Cd2MgS2Te [P3m1], (11-20) face, slab thickness = 4.2 Å | r²SCAN | surface energy: 0.3 J/m²
Co3Ni [R-3m], (11-20) face, slab thickness = 6.1 Å | SevenNet-l3i5 (machine-learned potential) | surface energy: 2.9 J/m²